{"formula": "Nb5Si2P", "sg": "Fmmm", "xc": "BEEF-vdW", "mean density of states in a window of roughly ±0.4 eV centred on EF [states/eV per atom]": 0.529}
{"formula": "monoclinic FeMgF4", "sg": "C2/c, No. 15", "case": "(001) surface, 3.6 Å thin film", "xc": "BEEF-vdW", "remark": "doubtful: it includes the strain energy of another functional's geometry", "surface energy σ [J/m²]": 0.5}
{"formula": "tetragonal Cd4AsSe2I", "sg": "I-4, No. 82", "xc": "hybrid DFT (HSE06)", "E_form [eV atom⁻¹]": -0.6}
{"formula": "orthorhombic KCNSe", "sg": "Pbcm, No. 57", "case": "(010) surface, 13.4 Å thin film", "xc": "DFT (PBEsol)", "surface energy σ [J/m²]": 0.2}
{"formula": "orthorhombic potassium niobium oxide (KNbO3)", "sg": "Amm2, No. 38", "case": "selenium atom occupying a niobium lattice site (SeNb), site fraction 1/6", "xc": "optPBE-vdW", "remark": "doubtful", "net spin magnetisation per cell [μ_B]": 0.499, "maximum site-projected spin moment [μ_B]": 0.107}
{"formula": "orthorhombic Pd2Y7Se2", "sg": "Imm2, No. 44", "xc": "r2SCAN+D3(BJ)", "mean density of states in a window of roughly ±0.4 eV centred on EF [states/eV per atom]": 0.824}
{"formula": "ilmenite-type cadmium metastannate", "case": "rhodium atom occupying a tin lattice site (RhSn), site fraction 1/8", "xc": "DFT (r2SCAN)", "substitution energy E_sub [eV]": 3.5}
{"formula": "IrB3", "sg": "P-6m2", "case": "(11-20) surface, 5.8 Å film", "xc": "r2SCAN+D3(BJ)+SOC", "work function Φ [eV]": 5.6}
{"formula": "trigonal ordered Hf0.5Ti0.5Br3", "sg": "P-31m, No. 162", "case": "selenium atom occupying a bromine lattice site (SeBr), 16.7% Se-doped", "xc": "HSEsol", "net spin magnetisation per cell [μ_B]": 1, "maximum site-projected spin moment [μ_B]": 0.773}
{"formula": "SrCaMgPAs", "sg": "Cmc21", "case": "neutral Ca vacancy, 60-atom cell, from the pure elements", "xc": "BEEF-vdW", "remark": "doubtful: it includes the strain energy of another functional's geometry", "ΔEf [eV]": 4.0}
{"formula": "Pb3Zn2S2Te3", "sg": "Cm", "case": "(010) surface, 4.1 Å film", "xc": "HISS+SOC", "electron affinity [eV]": 3.7}
{"formula": "monoclinic Sn6Te3Se2", "sg": "C2/m, No. 12", "xc": "AM05", "mean density of states in a window of roughly ±0.4 eV centred on EF [states/eV per atom]": 0.374}
{"formula": "tetragonal AlGa2Co3", "sg": "P4/mmm, No. 123", "case": "(110) surface, 4.0 Å thin film", "xc": "DFT (PBEsol)", "magnetic moment [μ_B/atom]": 0.3}
{"formula": "cubic In2Zn", "sg": "Fm-3m, No. 225", "case": "thallium atom occupying an indium lattice site (TlIn), site fraction 1/16", "xc": "TM", "remark": "doubtful", "mean density of states in a window of roughly ±0.4 eV centred on EF [states/eV per atom]": 0.324}
{"formula": "melilite-type MnSr2Si2O7", "case": "neutral oxygen vacancy (VO) (site 1 of 3), vs. pure elements, 48 atoms/cell", "xc": "DFT (PBEsol)", "ΔEf [eV]": 5.3}
{"formula": "rhombohedral La3MgBa3Se8", "sg": "R-3m, No. 166", "case": "neutral lanthanum vacancy (VLa), periodic cell with 30 atoms", "xc": "DFT (r2SCAN)", "average outward movement of the atoms coordinating the defect site [Å]": 0.161, "greatest distance moved by any host atom [Å]": 0.527}